{"compound": "CuCo₄Ni₃", "space_group": "P-4m2", "method": "DFT-PBEsol", "ρ [g/cm3]": 9.401, "mean NN distance [angstrom]": 2.431, "length of lattice vector a [angstrom]": 3.485, "length of lattice vector c [angstrom]": 6.913, "mean distance between the copper site and the 12 closest atoms [angstrom]": 2.479}
{"compound": "Sn₂TeO₅", "space_group": "C2/c", "method": "DFT-PBEsol", "ρ [g/cm3]": 6.495, "mean NN distance [angstrom]": 2.014, "length of lattice vector a [angstrom]": 13.21, "b [angstrom]": 5.533, "length of lattice vector c [angstrom]": 7.570, "conventional unit-cell parameter β [deg]": 124.6}
{"compound": "MnCoC₂O₆", "space_group": "R-3", "method": "DFT (LDA)", "remark": "not the ground state", "ρ [g/cm3]": 4.317, "mean NN distance [angstrom]": 1.446, "length of lattice vector a [angstrom]": 4.630, "length of lattice vector c [angstrom]": 14.54, "mean distance between the manganese site and the 6 closest atoms [angstrom]": 2.106}
{"compound": "TaAlF₅", "space_group": "Immm", "method": "PBE+D3(BJ)", "ρ [g/cm3]": 5.306, "mean NN distance [angstrom]": 1.835, "length of lattice vector a [angstrom]": 3.393, "b [angstrom]": 7.153, "length of lattice vector c [angstrom]": 7.812, "mean distance between the aluminum site and the 2 closest atoms [angstrom]": 1.696}
{"compound": "Ba₃SeTe₂", "space_group": "P3m1", "system": "P3m1 order with 12% unlike pairs", "method": "DFT-PBEsol", "ρ [g/cm3]": 5.208, "mean NN distance [angstrom]": 3.396, "length of lattice vector a [angstrom]": 4.727, "length of lattice vector c [angstrom]": 24.59}
{"compound": "PbSnO₂Te", "space_group": "I4mm", "method": "DFT-PBEsol", "ρ [g/cm3]": 8.375, "mean NN distance [angstrom]": 2.421, "length of lattice vector a [angstrom]": 3.778, "length of lattice vector c [angstrom]": 13.49, "mean distance between the tellurium site and the 12 closest atoms [angstrom]": 3.448}
{"compound": "BaLi₉Co₂", "space_group": "P6/mmm", "method": "DFT-PBEsol", "ρ [g/cm3]": 2.390, "mean NN distance [angstrom]": 2.622, "length of lattice vector a [angstrom]": 9.297, "length of lattice vector c [angstrom]": 2.949, "mean distance between the barium site and the 2 closest atoms [angstrom]": 2.949}
{"compound": "HfTiSe₄", "space_group": "P-3m1", "method": "PBE+D3(BJ)", "ρ [g/cm3]": 6.707, "mean NN distance [angstrom]": 2.608, "length of lattice vector a [angstrom]": 3.609, "length of lattice vector c [angstrom]": 11.90, "mean distance between the selenium site and the 3 closest atoms [angstrom]": 2.608}
{"compound": "MgHgZn₂Te₄", "space_group": "P-4m2", "method": "DFT-r2SCAN", "ρ [g/cm3]": 5.706, "mean NN distance [angstrom]": 2.702, "length of lattice vector a [angstrom]": 4.453, "length of lattice vector c [angstrom]": 12.71, "mean distance between the mercury site and the 4 closest atoms [angstrom]": 2.824}
{"compound": "Pb2HfTaO6", "space_group": "Fm-3m", "method": "DFT-PBEsol", "ρ [g/cm3]": 10.65, "mean NN distance [angstrom]": 2.187, "length of lattice vector a [angstrom]": 8.154, "mean distance between the hafnium site and the 6 closest atoms [angstrom]": 2.073}
{"compound": "Bi2SeTe2", "space_group": "C2/m", "method": "PBE+D3(BJ)", "ρ [g/cm3]": 8.131, "mean NN distance [angstrom]": 2.907, "length of lattice vector a [angstrom]": 15.40, "b [angstrom]": 4.219, "length of lattice vector c [angstrom]": 9.475, "conventional unit-cell parameter β [deg]": 93.36, "experiment": "Bi2SeTe2 (kawazulite, R-3m): density 8.08 g/cm³ (calculated from X-ray cell)"}
{"compound": "TaCo", "space_group": "P-6m2", "method": "DFT-PBEsol", "ρ [g/cm3]": 14.11, "mean NN distance [angstrom]": 2.617, "length of lattice vector a [angstrom]": 2.822, "length of lattice vector c [angstrom]": 4.095, "mean distance between the tantalum site and the 6 closest atoms [angstrom]": 2.617}
{"compound": "AuCdPb₈", "space_group": "C222", "method": "DFT-PBEsol", "ρ [g/cm3]": 11.37, "mean NN distance [angstrom]": 2.956, "length of lattice vector a [angstrom]": 6.916, "b [angstrom]": 11.97, "length of lattice vector c [angstrom]": 6.939, "mean distance between the lead site and the 4 closest atoms [angstrom]": 3.106}
{"compound": "Cs2Fe3ZrF12", "space_group": "R-3m", "method": "DFT-PBE", "ρ [g/cm3]": 3.836, "mean NN distance [angstrom]": 2.147, "length of lattice vector a [angstrom]": 7.501, "length of lattice vector c [angstrom]": 20.06, "mean distance between the iron site and the 4 closest atoms [angstrom]": 2.038}
{"compound": "rock-salt ZnS", "method": "DFT-PBE", "ρ [g/cm3]": 4.879, "mean NN distance [angstrom]": 2.550, "length of lattice vector a [angstrom]": 5.100, "mean distance between the zinc site and the 6 closest atoms [angstrom]": 2.550, "experiment": "ZnS (α, hexagonal, P63mc): density 3.98 g/cm³"}
{"compound": "GaBAsSb", "space_group": "R3m", "method": "DFT-PBE", "ρ [g/cm3]": 5.463, "mean NN distance [angstrom]": 2.245, "length of lattice vector a [angstrom]": 3.888, "length of lattice vector c [angstrom]": 19.31, "mean distance between the gallium site and the 4 closest atoms [angstrom]": 2.490}